Simulation summary

MGGAC gives Al substituting for Ni (site 3 of 3) in VPd4Ni3Ge4 [P-4m2] (1 in 12) (remark: doubtful) a net spin moment of the cell of 9.649 μB.
HSE06 gives ZrSi₂ [No. 11] a calculated band gap of 0.0 eV. Measurements on ZrSi2 (Cmcm) find a band gap of 0 eV (metallic, no gap).
PBEsol gives a (11-20) slab of Na₆AsBi [No. 187] (7.9 Å slab) a work function of 3.5 eV.
PBEsol+DMFT gives Y2NiAs2 [P63/mmc] a largest lasting moment of a d shell in the paramagnet of 0.020 μB and a largest instantaneous moment of a d shell of 0.954 μB.
r2SCAN predicts that the neutral Al vacancy (V_Al) (site 2 of 5) in TiAl [No. 156] (40-atom simulation cell) has a density of states within about 0.4 eV of the Fermi level of 0.809 states/eV per atom.
HSE06 gives a (001) slab of LaAuS₂ [No. 51] (11.5 Å slab) a mean distance to the nearest neighbour of 2.553 Å, a distance between the film's outermost nuclei of 9.932 Å and a shortest distance between two atoms of 2.343 Å.
LDA predicts that neutral interstitial H (Hᵢ) in WCr₄ [No. 87] (25-atom simulation cell) has a density of states within about 0.4 eV of the Fermi level of 0.841 states/eV per atom.
LAK gives a (001) slab of Li₉BiSb₂ [No. 71] (6.9 Å slab) an electron affinity of 3.3 eV.